Calculated properties

SCAN+rVV10 run on Mg2Pb3Se3TeS in Imm2 (remark: doubtful: it includes the strain energy of another functional's geometry) finished: formation enthalpy = -0.79 eV atom⁻¹
r2SCAN run on KZnSb in #194 finished: formation enthalpy = -0.51 eV atom⁻¹
MACE-MPA-0+D3(BJ) (machine-learned potential) run on Bi4As4Se8Te3S in Pm finished: formation enthalpy = -0.21 eV atom⁻¹
PBEsol run on Tl3AsO4 in P63 finished: formation enthalpy = -1.07 eV atom⁻¹
PBEsol run on In2Al3P4Sb in #8 finished: formation enthalpy = -0.34 eV atom⁻¹
HSE06 run on Mg2AgInS4 in #8 finished: formation enthalpy = -1.03 eV atom⁻¹
HSE06 run on CaHfNi2 in #123 (remark: doubtful: it includes the strain energy of another functional's geometry) finished: formation enthalpy = -0.28 eV atom⁻¹
PBEsol run on Ta3NbCo2Si4 in #5 (remark: doubtful: it relaxed to a cell whose proportions differ from the given one's by over 8%) finished: formation enthalpy = -0.73 eV atom⁻¹
r2SCAN run on HfTiNb2Ge2 in I4mm finished: formation enthalpy = -0.63 eV atom⁻¹
r²SCAN+D3(BJ) run on V5B2C in I4/mcm finished: formation enthalpy = -0.65 eV atom⁻¹
PET-OMAD-S (machine-learned potential) run on Mg2Zn2SnHg3Te8 in #5 finished: formation enthalpy = -0.33 eV atom⁻¹
PBEsol run on RhCu6Ag2 in Imm2 finished: formation enthalpy = 0.10 eV atom⁻¹
vdW-DF-C09 run on Ti4BiSb3 in #146 (remark: doubtful: it includes the strain energy of another functional's geometry) finished: formation enthalpy = -0.43 eV atom⁻¹
PBEsol run on Lu2SnGeO7 in #74 finished: formation enthalpy = -2.68 eV atom⁻¹
r²SCAN+rVV10 run on La2Ni3PtSi2Ge2 in #24 finished: formation enthalpy = -0.84 eV atom⁻¹
PET-OMAD-S (machine-learned potential) run on Zn2SnGeP4 in #82 finished: formation enthalpy = -0.19 eV atom⁻¹
SevenNet-l3i5+D3(BJ) (machine-learned potential) run on Y4N2BrCl5 in Cm finished: formation enthalpy = -2.25 eV atom⁻¹
rSCAN run on Ba2Mg2SiGe in #26 finished: formation enthalpy = -0.48 eV atom⁻¹
rev-vdW-DF2 run on TiHf2PtSe8 in #10 finished: formation enthalpy = -1.00 eV atom⁻¹
PET-OMat-S (machine-learned potential) run on Ag4Si in #114 finished: formation enthalpy = 0.08 eV atom⁻¹
PET-MAD-S 1.6+D3(BJ) (machine-learned potential) run on Bi4STe5 in Cm finished: formation enthalpy = -0.31 eV atom⁻¹
TPSS run on BaSrCa2Te8 in #89 (remark: doubtful: it includes the strain energy of another functional's geometry) finished: formation enthalpy = -1.20 eV atom⁻¹
PBEsol run on CuInSeS in #9 finished: formation enthalpy = -0.46 eV atom⁻¹
r2SCAN run on La2YB6 in R-3m finished: formation enthalpy = -0.35 eV atom⁻¹